Formula  System  Theory  Remark  Energy of the singlet relative to the triplet [kJ/mol]
gaseous Ni(N(CH3)2)Cp  -  r²SCAN-D4//ωB97X-D3(BJ)  the singlet is spin-contaminated, so the true gap may be twice this  28.3
gaseous Cu(CH3C(O)CHC(CH2)O)(acac)  acac: acetylacetonate  PW6B95-D3(BJ)//ωB97X-D3(BJ)  the singlet is spin-contaminated, so the true gap may be twice this  2.4
gaseous ReHCl4  -  ωB97M-V//ωB97X-D3(BJ)  the singlet is spin-contaminated, so the true gap may be twice this; strong spin-orbit coupling is left out  31.5
gaseous Mo(acac)2(OH)2  acac: acetylacetonate  r²SCAN-D4//ωB97X-V  the singlet is spin-contaminated, so the true gap may be twice this  42.2
gaseous Rh(acac)(NH2)2  acac: acetylacetonate  r²SCAN-D4//ωB97X-D3(BJ)  the singlet is spin-contaminated, so the true gap may be twice this  17.4
gaseous W(OH)2Cl2  -  ωB97M-V//ωB97X-D3(BJ)  strong spin-orbit coupling is left out  25.5
gaseous MoH(NMe2)3  -  ωB97M-V//PBE0-D3(BJ)  a ground state's spin is unsure  0.7
gaseous Ni(acac)Cl  acac: acetylacetonate  r²SCAN-D4//ωB97X-D3(BJ)  the singlet is spin-contaminated, so the true gap may be twice this  34.6
gaseous Mo(NH2O)(OH)Cl2  -  PW6B95-D3(BJ)//ωB97X-D3(BJ)  the singlet is spin-contaminated, so the true gap may be twice this  32.3
gaseous CoCp(CO)(py)  py: pyridine  ωB97M(2)//PBE0-D3(BJ)  a ground state's spin is unsure  -134.0
gaseous MoO2  -  r²SCAN-D4//ωB97X-D3(BJ)  the singlet is spin-contaminated, so the true gap may be twice this  21.7
gaseous Ir(C2H5)Cl2  -  PBE0-D3(BJ)//ωB97X-D3(BJ)  a species has a lower, rearranged form; strong spin-orbit coupling is left out  10.3
gaseous RhF5  -  PW6B95-D3(BJ)//ωB97X-D3(BJ)  the singlet is spin-contaminated, so the true gap may be twice this  23.0
gaseous W(CH3O)(OH)Cl2  -  PW6B95-D3(BJ)//ωB97X-D3(BJ)  strong spin-orbit coupling is left out  12.6
gaseous Mo(SiH3O)2Cl2  -  PW6B95-D3(BJ)//ωB97X-D3(BJ)  the singlet is spin-contaminated, so the true gap may be twice this  31.8
gaseous Ni(CH3)Cp  -  PBE0-D3(BJ)//ωB97X-D3(BJ)  the singlet is spin-contaminated, so the true gap may be twice this  38.9